Within r2SCAN, Mg8Ru4AlIn3 in Imm2 is found to have a heat of formation of -0.12 eV/atom.
PbAl2ZrO6 in P-3m1 was studied in HSE06, where its heat of formation equals -2.57 eV/atom.